DFT results

| Formula | Theory | Remark | Activation energy Ea (reference: reactants adsorbed separately) [eV] |
|---|---|---|---|
| the reaction cyclo[C(C(CH)(CH3))CCHC(CH3)(O)CHCH]* + O* → cyclo[C(C(C)(CH3))CCHC(CH3)(O)CHCH]* + OH* on Ru(10-11) | optB88-vdW//rev-vdW-DF2 | the same calculation in rev-vdW-DF2 missed its lab check | 1.83 |
| adsorbate reaction HBr* + O* ⟶ OH* + Br* on the (111) surface of molybdenum | RPBE//rev-vdW-DF2 | - | 0.04 |